Simulation summary

| Compound | Space group | Theory | Result |
|---|---|---|---|
| Th3CSb | Cmcm, #63 | r2SCAN | solar absorption efficiency of a flat surface 44 %; −Re(ε)/Im(ε) at a wavelength of 633 nm 0.07; reflectance R at λ = 633 nm 55 %; VLT of a 10 nm film 30 % |
| CsHTe·H2O | Cm | r2SCAN | volume per atom 23.9 Å3/atom |
| AlSiTe | R-3m, #166 | a calculation of masses (PBEsol's bands fitted to HSE06's, without spin-orbit coupling) | HSE06 conduction-band complexity factor 6.1; m*_DOS,e (HSE06) 2.35 mₑ; HSE06 conduction-band effective mass in the light-mass direction 0.68 mₑ; HSE06 conduction-band effective mass in the heavy-mass direction 0.76 mₑ; smallest HSE06 direct gap between the first and second conduction bands near the band edge 0.05 eV; assured n-type complexity factor calculated with the HSE06 hybrid functional 6.1 |
| PbSbO2Cl | Cmcm | r²SCAN+rVV10 | magnetization M 0.00 Bohr magnetons per atom |